low-density amorphous InGaZnO4 (5.53 g/cm³), Ga atom (bonded to 5 O; 3.72 Å from the defect) at interstitial H (charge -1; as H on metal; nearest metals Zn at 1.6 Å, Zn at 1.7 Å, In at 2.3 Å, Ga at 3.3 Å and Zn at 3.5 Å) by r2SCAN meta-GGA (remark: not checked against measurements; a learned potential made the glass; usually not the lowest form at this charge; without the cell's charged background, about 0.2 eV higher per unit of positive charge; with the core hole its sign may differ) → initial-state contribution to the Ga 1s binding energy shift from the average over Ga atoms in the defect-free film 0.07 eV, initial-state Ga 1s core-level shift (CLS) from the same atom's binding energy in the pristine structure -0.09 eV